First-principles data

We ran rev-vdW-DF2 on the loss of one H atom from adsorbed CH3CH to the Ru(10-11) surface, leaving CH3C* and H* (remark: this method missed its lab check) and found that its energy barrier for the surface reaction from the adsorbed initial state is 0.06 eV.